Task: estimate the MACE-MPA-0 (machine-learned potential) result for LuH2Se2Cl [#11].
Answer: enthalpy of formation -1.0 eV per atom

Q: What does PET-OMAD-S (machine-learned potential) give for BaK2SnS2Se2 [C2]?
A: The enthalpy of formation is -1.1 eV per atom.